{"formula": "Ru(cymene)(chd) adsorbed on Ru(10-15) precovered with 5.9 NH per nm²", "case": "1.69 nm² cell, chd: 1,3-cyclohexadiene, cymene: p-cymene", "xc": "rev-vdW-DF2", "remark": "the layer rearranges into a higher form than its reference, and a lower one may exist; an adsorbate's ring lies on the surface, and has nearly left its metal; an adsorbed state may be short-lived; the search may have missed a lower arrangement of the layer", "d_min(Ru_ads-Ru_surf) [Å]": 2.48, "smallest bond length between C of the adsorbate and Ru of the surface [Å]": 2.13, "longest C-C bond length in the adsorbate [Å]": 1.54, "d_max(Ru-C) within the adsorbate [Å]": 2.31}
{"formula": "Ru(Me-amd) adsorbed on Al/Ru-terminated RuAl(110)", "case": "Me-amd: N,N'-dimethylacetamidinate", "xc": "rev-vdW-DF2", "d_min(Ru_ads-Ru_surf) [Å]": 2.35, "smallest bond length between Ru of the adsorbate and Al of the surface [Å]": 2.73, "intra-adsorbate Ru–N bond length [Å]": 2.07, "d_max(C-N) within the adsorbate [Å]": 1.45, "intra-adsorbate Ru–C bond length [Å]": 2.44, "r(C–C) within the adsorbate [Å]": 1.50}